DFT results

r2SCAN predicts that Fe5PdN4 (space group P-4m2) has a ρ of 6.39 g/cm3, an atomisation energy per atom of 4.72 eV/atom and a Fermi-level density of states of 0.434 per eV per atom. r2SCAN predicts that CsTaO3 (space group R3m) has a ρ of 8.14 g/cm3, a decomposition energy (negative if stable) of 204 meV/atom and an atomisation energy per atom of 6.08 eV/atom. PBE gives Y2Cu3Be4 (space group R-3m) a ρ of 5.34 g/cm3, a decomposition energy (negative if stable) of 121 meV/atom, an atomisation energy per atom of 3.87 eV/atom and a Fermi-level density of states of 0.51 per eV per atom. r2SCAN+U gives Mg2VWO6 (space group P1) a ρ of 5.99 g/cm3 and a decomposition energy (negative if stable) of 63 meV/atom. r2SCAN+U gives NaCaFeF6 (space group P312) a ρ of 3.17 g/cm3. r2SCAN gives Mo3Ru2B2C2 (space group R3m) a ρ of 9.03 g/cm3, a decomposition energy (negative if stable) of 153 meV/atom, an atomisation energy per atom of 6.46 eV/atom and a Fermi-level density of states of 0.38 per eV per atom. r2SCAN gives Li2La2Sb3As (space group P4mm) a ρ of 5.96 g/cm3, a decomposition energy (negative if stable) of 12 meV/atom, an atomisation energy per atom of 3.79 eV/atom and a Fermi-level density of states of 0.15 per eV per atom. PBE gives CsLi4Cl5 (space group Amm2) a ρ of 2.32 g/cm3, a decomposition energy (negative if stable) of 13 meV/atom and an atomisation energy per atom of 3.32 eV/atom. r2SCAN predicts that KBaLaWO6 (space group F-43m) has a ρ of 6.23 g/cm3, a decomposition energy (negative if stable) of 32 meV/atom and an atomisation energy per atom of 6.08 eV/atom. r2SCAN+U gives FeInCrF6 (space group I-4m2) a ρ of 4.29 g/cm3 and a decomposition energy (negative if stable) of 59 meV/atom. rev-vdW-DF2 gives BaBi2Te4 (space group R-3m) a ρ of 6.80 g/cm3. PBEsol gives LuRh6SbAs3 (space group P-6m2) a ρ of 10.88 g/cm3 and a Fermi-level density of states of 0.55 per eV per atom. r2SCAN gives Zr6Co23 (space group Fm-3m) a ρ of 8.35 g/cm3, a decomposition energy (negative if stable) of -40 meV/atom, an atomisation energy per atom of 5.12 eV/atom and a Fermi-level density of states of 0.68 per eV per atom. r2SCAN predicts that Sr2Mn2CmO7 (space group I4/mmm) has a ρ of 7.27 g/cm3, a decomposition energy (negative if stable) of 6 meV/atom, an atomisation energy per atom of 5.63 eV/atom and a Fermi-level density of states of 0.08 per eV per atom. r2SCAN gives LuMn2SiC (space group Cmcm) a ρ of 8.02 g/cm3, a decomposition energy (negative if stable) of -28 meV/atom, an atomisation energy per atom of 5.11 eV/atom and a Fermi-level density of states of 0.40 per eV per atom. r2SCAN predicts that Cs2Na2PbTe4 (space group P42/mcm) has a ρ of 4.20 g/cm3, a decomposition energy (negative if stable) of 75 meV/atom and an atomisation energy per atom of 2.61 eV/atom. r2SCAN predicts that NaCu3O4 (space group Pm-3n) has a ρ of 5.84 g/cm3, a decomposition energy (negative if stable) of 38 meV/atom, an atomisation energy per atom of 3.94 eV/atom and a Fermi-level density of states of 0.33 per eV per atom. r2SCAN gives BaNiSe2 (space group P4/nmm) a ρ of 5.84 g/cm3, a decomposition energy (negative if stable) of 36 meV/atom, an atomisation energy per atom of 4.27 eV/atom and a Fermi-level density of states of 0.25 per eV per atom. r2SCAN predicts that Ce2U4Co9B4 (space group P6/mmm) has a ρ of 12.26 g/cm3, an atomisation energy per atom of 5.32 eV/atom and a Fermi-level density of states of 0.496 per eV per atom. r2SCAN+rVV10 gives YInTe2 (space group R-3m) a ρ of 5.73 g/cm3, a decomposition energy (negative if stable) of 19 meV/atom, an atomisation energy per atom of 4.14 eV/atom and a Fermi-level density of states of 0.02 per eV per atom. r2SCAN predicts that NaPF6 (space group P21/c) has a ρ of 2.67 g/cm3, a decomposition energy (negative if stable) of -125 meV/atom and an atomisation energy per atom of 4.17 eV/atom. Experiment gives NaPF6 (cubic, Fm-3m) a density of 2.505 g/cm³. r2SCAN gives Ag2ReO4 (space group I-42m) a ρ of 3.73 g/cm3, a decomposition energy (negative if stable) of 120 meV/atom and an atomisation energy per atom of 4.61 eV/atom. r2SCAN+U gives Ruddlesden-Popper Sr3Cr2O7 (space group I4/mmm) a ρ of 5.41 g/cm3. PBE predicts that UHfTc2 (space group Fm-3m) has a ρ of 13.85 g/cm3, an atomisation energy per atom of 6.80 eV/atom and a Fermi-level density of states of 2.36 per eV per atom.